Computed values

Compound	System	Functional	Remark	Result
a free-standing (101) film of 8 cation layers cut from polar orthorhombic (Pca21) ZrO2	polar axis c, with 2 × (OH⁻ added on the positive face and H⁺ added on the negative face) per 37 Å² cell	r²SCAN+rVV10	not checked against measurements; it may have no barrier to the lower form; only metastable	cation interlayer distance d_7,8, counted from the positive polar face 1.708 Å
a free-standing (011) film of 12 cation layers cut from polar orthorhombic (Pca21) Hf0.5Zr0.5O2	polar axis c, Hf and Zr in alternate planes, bare, faces named by its polarization as cut	r²SCAN+rVV10	not checked against measurements; the film left that phase as it relaxed, and what it became depends on the search	cation interlayer distance d_7,8, counted from the positive polar face 1.350 Å; cation interlayer distance d_8,9, counted from the positive polar face 2.357 Å; cation interlayer distance d_9,10, counted from the positive polar face 1.296 Å; cation interlayer distance d_10,11, counted from the positive polar face 2.491 Å; cation interlayer distance d_11,12, counted from the positive polar face 1.136 Å
freestanding HfO2 membrane with (101) faces and 8 cation layers, derived from the polar oIII polymorph (Pca2_1)	polar axis c, with 1 × (NH2⁻ added on the positive face and H⁺ added on the negative face) per 36 Å² cell	r²SCAN+rVV10	not checked against measurements	cation interlayer distance d_7,8, counted from the positive polar face 1.615 Å